Calculated properties

formula  symmetry  system  method  E_vac − E_CBM [eV]
rhombohedral ScKSeTe(11-20) slab  R3m, #160  6.1 Å slab  HSE03  2.89